DFT results

## bare Mo(110), reaction HfCl4 → HfCl3* + Cl* at a full inhibitor layer of butanal (bound by butanal → C4H7O* + ½ H2; 5.9 per nm²), 1.54 nm² cell
r2SCAN+rVV10 results
remark: includes a rearrangement of the surface
Bader charge of the reacting Mo atom at the transition state: 0.04 e
Bader charge of the reacting Hf atom at the transition state: 2.47 e
Bader charge of the reacting Cl atom at the transition state: -0.70 e

## α-cristobalite SiO₂ (101) with silanol number αOH = 4.9 nm⁻² (single silanols), C atom (in C9H17N2Zr; bonded to H, 2 C and Zr; one of 5 alike) of the adsorbed product of the step O-H* + ZrCp(NMe2)3 → O-Zr(C5H5)(NMe2)2* + HNMe2, surface concentration Γ = 0.61 nm⁻²
r2SCAN ΔSCF on r2SCAN+rVV10 geometries results
remark: its lab check passed, but had no case like this; the product may have lower forms
core-level C 1s binding energy (from the vacuum level of the adsorbate-free surface, calibrated to one measured line): 290.21 eV

## Si-H bond breaking by aqueous HF₂⁻ etchant on silicon (SiH₂(SiH₃)-H cluster model), explicit solvation by 3 further H2O, 1 mol dm⁻³ etchant, by an associative mechanism
PBE0-D3(BJ)/SMD//B3LYP-D4 results
remark: this method missed its lab check
Gibbs energy of the reactant complex relative to the separated reactants (25 °C): 29.9 kJ/mol
Gibbs energy of the first transition state relative to the separated reactants (Si-F forms and 2 H transfers, 25 °C): 67.3 kJ/mol
Gibbs energy of the intermediate relative to the separated reactants (adduct, 25 °C): 63.4 kJ/mol
Gibbs energy of the second transition state relative to the separated reactants (Si-H breaks and H transfer, 25 °C): 72.0 kJ/mol
Gibbs energy of the product complex relative to the separated reactants (25 °C): -35.0 kJ/mol

## gas-phase ion-pair formation e⁻ + Te(OMe) → Te⁻ + OCH3⁺ (rearranged) + e⁻
r2SCAN-D4//ωB97X-D3(BJ) results
remark: not checked against measurements
thermochemical threshold energy at 0 K: 7.53 eV